Simulation summary

With HSE12s, we obtain for trigonal In<sub>7</sub>Pb<sub>2</sub> in P-31m (remark: doubtful) a DOS near E<sub>F</sub> (about ±0.2 eV) of 0.435 states/eV per atom.
Calculations on cubic In<sub>4</sub>LaY in F-43m with HSE03 yield a DOS near E<sub>F</sub> (about ±0.2 eV) of 0.401 states/eV per atom, a G<sub>VRH</sub> of 30.06 GPa, an aggregate Young's modulus Y (VRH) of 77.41 GPa, an elastic constant C<sub>11</sub> of 109.7 GPa, an elastic constant C<sub>12</sub> of 36.33 GPa and an elastic constant C<sub>44</sub> of 26.30 GPa.